crystal; symmetry; system; functional; result
Y₂Ir₄Ge₃Si; P4̄m2; neutral v_Si, 40-atom supercell; r²SCAN; "mean radial displacement of the defect's first coordination shell (positive outward) 0.007 Å; max. displacement of host atoms 0.060 Å"
Nb₂TiVS₅O₃; Cm; -; PBEsol; "electronic density of states near the Fermi level (within about 0.4 eV) 0.428 states/eV per atom; spin polarization near the Fermi level 53.05 %; modulus of rigidity (Hill average) 43.77 GPa; VRH Young's modulus 114.8 GPa; largest normal-mode wavenumber at the simulation cell's Brillouin-zone center 693.9 cm-1; highest spin magnetic moment among all atomic sites 1.169 Bohr magnetons"
IrNiSe₄; C2/m; freestanding sheet, 2-layer stack; LDA; electronic density of states near the Fermi level (within about 0.2 eV) 0.609 states/eV per atom
La2Y3LuO9; P3m1; neutral O vacancy (site 6 of 9), 45-atom cell, from the pure elements; PBEsol; ΔE_f 6.44 eV